Simulation summary

protonolysis reaction Ti(CH₃)Cl₃ + (CH₃)₂NNH₂ → Ti(CH₃N(CH₃)NH)Cl₃ + CH₄ in the gas phase; PW6B95-D3(BJ)//ωB97X-D3(BJ) (remark: the same calculation in ωB97M-V missed its lab check on transition metals' reaction enthalpies); 298 K reaction enthalpy -169.9 kJ/mol